Calculated properties

When rhombohedral SrCrF6 (R-3m, no. 166) is calculated with HSE06 hybrid DFT (remark: doubtful: the run may have ended in a false, metastable or unconverged electronic or spin state), the theoretical energy band gap is 0.0 eV.
When cubic spinel cadmium indium oxide is calculated with DFT (PBEsol), the theoretical minimum vertical band gap is 1.040 eV.